DFT results

GaAs (gallium(III) arsenide), Cu-H pair (Cu_Ga–H_i), charge -1; r2SCAN (remark: such values missed their lab check, which had only other elements; one k-point can split like atoms by about 0.3 eV); initial-state Ga 2p binding-energy shift from the perfect crystal (mean over 3 atoms 3.8 Å from the defect's centre): -0.17 eV; initial-state Ga 2p binding-energy shift from the perfect crystal (mean over 4 atoms 4.0 Å from the defect's centre): -0.34 eV; initial-state Ga 2p binding-energy shift from the perfect crystal (mean over 3 atoms 4.3 Å from the defect's centre): -0.36 eV
model 2 of an amorphous SiO2 film on amorphous InGaZnO4, Si atom (bonded to 3 O at 1.61 to 1.62 Å and 1 N at 1.71 Å; bonded to the added N; 3.3 Å into the amorphous SiO2 from the interface) at an O vacancy with added N (charge 0; spin moment 1 μB; 1.8 Å into the amorphous SiO2 from the interface) in a stack; HSE06 (remark: one small model of the interface); intrinsic-atomic-orbital (IAO) charge of Si (ground state): 1.73 e
Zr/GaN(10-10) (single adatom, bare surface); transition-state theory on PBEsol with r2SCAN+rVV10's prefactor (remark: the same calculation in r2SCAN+rVV10 missed its lab check on barriers; the adatom is metastable, as it's lower once it enters or rearranges the surface; assumes that the spin changes freely along the path); rate per path of hopping in the easiest direction (25 °C): 1.7e-16 s⁻¹; rate per path of hopping in the easiest direction (100 °C): 1e-10 s⁻¹; rate per path of hopping in the easiest direction (250 °C): 0.00040 s⁻¹; rate per path of hopping in the easiest direction (400 °C): 1.8 s⁻¹
CH3CH2I* → C2H5* + I* on EtCp-precovered Ir(111) (1.9 EtCp/nm²), 1.61 nm² cell; RPBE//rev-vdW-DF2 (remark: further bonds break past the saddle); activation barrier from the adsorbed reactant: 0.56 eV; reverse activation barrier from the separately adsorbed products: 1.40 eV
bare In0.5Ga0.5As(110) surface, etch step *InCl2 + Cl2(g) → *InCl2-Cl + Cl (on 1 As and 1 In), where Cl is shared with In (Cl2 splitting its Cl-Cl bond; once the site has reacted with 2 Cl2), 1.46 nm² cell; RPBE//r2SCAN+rVV10 (remark: not checked against measurements; a barrierless path may exist; a lower path may exist; a surface atom is also pulled from its site; the alloy is an ordered stand-in; the saddle may be that of another motion); activation barrier (from an intermediate): 0.34 eV; transition-state energy (relative to the separated reactants): 0.25 eV; overall barrier (largest rise from any state to a later one): 0.34 eV
reaction AlH(CH3)2* → Al(CH3)2* + H* on Al-terminated θ-CuAl2(001) precovered with 2.2 dmap per nm², 1.83 nm² cell, dmap: 1-dimethylamino-2-propoxide; harmonic transition-state theory on r2SCAN+rVV10//rev-vdW-DF2 (remark: the same calculation in rev-vdW-DF2 missed its lab check on clean surfaces' barriers; the layer rearranges into a higher form than its reference, and a lower one may exist; the surface itself rearranges); log10 of the forward rate constant in s⁻¹ (200 °C): 7.8; log10 of the forward rate constant in s⁻¹ (300 °C): 8.8; log10 of the forward rate constant in s⁻¹ (400 °C): 9.4
H transfer to the surface (Si3H8* → SiH3SiH2SiH2* + H*) on the Si-terminated (112) slab of tetragonal MoSi2 with a preadsorbed I layer of 5.6 atoms nm⁻², 1.24 nm² cell; harmonic transition-state theory on optB88-vdW//rev-vdW-DF2 (remark: the same calculation in rev-vdW-DF2 missed its lab check on clean surfaces' barriers; the surface itself rearranges; the barrier may be far too high, as the path may not begin at the reactant's lowest pose; the layer rearranges into a higher form than its reference, and a lower one may exist; the search may have missed a lower arrangement of the layer); log10 of the forward rate constant in s⁻¹ (200 °C): -0.4; log10 of the forward rate constant in s⁻¹ (300 °C): 1.8; log10 of the forward rate constant in s⁻¹ (400 °C): 3.3
amorphous InGaZnO4 with 6.9 OH per nm², band of the Al-O stretch of OH bonded to Al, Ga and In (mixed with the Ga-O stretch of O bonded to Al, Ga and In; 2 modes per cell) at the reacting site after the step O-H* + O-AlMe2* → (O)2AlMe* + CH4 (earlier: AlMe3 monomer binds at O-H and loses Me as CH4), 1.2 nm² cell; r2SCAN+rVV10 (remark: one small patch, and a learned potential made the glass; noisy force constants; the product may have lower forms); Cartesian force constant between the bond's two atoms (along the bond): 9.7 eV/Å²; share of the named motion in the band: 38 %
hydroxylated m-HfO2(-111) (2.3 terminal OH and 2.3 μ-OH per nm²), band of the O-H stretch of OH bonded to two Hf (2 modes per cell) at the reacting site before the step O-H* + RuCp2 → O-Ru(C5H5)* + CpH, 1.3 nm² cell; r2SCAN+rVV10; mean length of the stretching bonds: 0.965 Å; Cartesian force constant between the bond's two atoms (along the bond): 48.1 eV/Å²
ordered Hf0.5Zr0.5O2 in Pc, no. 7, W-H pair (W_Hf–H_i), polar orthorhombic phase, Hf and Zr in alternate (001) planes, charge +1, spin 1, about C1 symmetry, nucleus: H with 1 O at 0.97 Å, 1 W at 2.41 Å and 1 Zr at 2.41 Å, part of the defect, 2.41 Å from the atom with the most spin; PBEsol on HSE06 geometries; isotropic ¹H hyperfine coupling a: 5.45 MHz; axial ¹H hyperfine coupling b (A∥ = a + 2b): 4.27 MHz; net spin on the atom (in its Voronoi cell): 0.018 electrons
perovskite SrTiO3 with 2 Na for Sr and 2 Ta for Ti in 8 formula units, one quasi-random cell, stress-free, space group Cm, pseudocubic axes a ≤ b ≤ c; LDA (remark: the same calculation in PBEsol on the r2SCAN+rVV10 structure missed its lab check); optical permittivity along a: 5.86; optical permittivity along b: 5.90; optical permittivity along c: 5.90
tetragonal (P42/nmc) Hf0.5Zr0.5O2 with Ti on 12.5% of the cation sites, clamped to the polar phase's (111) plane at -2% biaxial strain, in its own lowest orientation, one quasi-random Hf14Zr14Ti4O64 cell; r2SCAN+rVV10 (remark: the tetragonal cell is distorted, and is tetragonal only on average); density: 7.849 g/cm³; effective polar phonon frequency: 221 cm-1